First-principles data

AgScY$_2$ in No. 123, (1 1 0) facet, 4.9 Å thick film | r2SCAN | vacuum work function 2.79 eV
SnInPt$_2$Ba in No. 11, (0 1 0) facet, 7.0 Å thick film | PBEsol | vacuum work function 3.51 eV
PtCaGe in No. 189, (10-10) facet, 18.2 Å thick film | vdW-DF2 | vacuum work function 3.31 eV
Al$_2$NiIr$_2$Ru$_3$, (110) slab, thickness t ≈ 8 Å (ordered-cell indices) | PBEsol | vacuum work function 5.09 eV
TiGe2, (0001) film, about 11 Å thick | PBEsol | vacuum work function 4.06 eV
Pd$_4$Nb$_5$As$_4$ in No. 87, (1 1 0) facet, 14.8 Å thick film | vdW-DF2 | vacuum work function 4.61 eV
InPd$_8$, (110) slab, thickness ≈ 12 Å, indexed as {100} in the underlying cubic cell | PBEsol | vacuum work function 5.12 eV
In$_3$Pt$_2$Y$_2$ in No. 12, (0 0 1) facet, 13.6 Å thick film | HSE06 | vacuum work function 3.97 eV
AlIrZrMg in No. 216, (1 1 0) facet, 6.8 Å thick film | vdW-DF-cx | vacuum work function 3.31 eV
CuYbAs$_2$ in No. 129, (1 0 0) facet, 3.9 Å thick film | PBEsol | vacuum work function 4.39 eV
AuSb in No. 166, (11-20) facet, 6.1 Å thick film | MVS | vacuum work function 4.68 eV
Zn$_2$Cu$_4$Ca in No. 139, (1 0 1) facet, 7.8 Å thick film | HSE06 | vacuum work function 4.24 eV
CoCu6Al in R-3m, (11-20) surface, 6.0 Å film | PBEsol | vacuum work function 4.84 eV
TbTi2Ga4 in I4/mmm, (101) surface, 4.2 Å film | PBEsol | vacuum work function 4.45 eV
Zr4RhGa in I422, (100) surface, 6.6 Å film | PBEsol | vacuum work function 3.56 eV
Ti6Bi2P in P-62m, (10-10) surface, 6.3 Å film | AM05 | vacuum work function 3.49 eV
TaZr$_2$Ge$_2$ in No. 127, (1 0 0) facet, 6.9 Å thick film | MS-PBEl | vacuum work function 3.62 eV
BiLa$_3$S$_2$ in No. 164, (11-20) facet, 4.3 Å thick film | r²SCAN+SOC | vacuum work function 2.59 eV
Ta2Ge in I4/mcm, (101) surface, 10.0 Å film | r²SCAN+D3(BJ) | vacuum work function 4.01 eV
AlNi$_3$ in No. 59, (1 0 0) facet, 4.0 Å thick film | HSE06 | vacuum work function 4.81 eV
Cu2HfP2 in P-3m1, (11-20) surface, 9.4 Å film | HSE06 | vacuum work function 4.32 eV
CrMo$_4$V$_4$ in No. 139, (1 1 0) facet, 12.8 Å thick film | r2SCAN | vacuum work function 4.64 eV
Ni3Ge in I4/mmm, (100) surface, 5.4 Å film | HISS | vacuum work function 4.83 eV
MoTa$_3$ in No. 129, (0 0 1) facet, 13.0 Å thick film | r2SCAN | vacuum work function 3.96 eV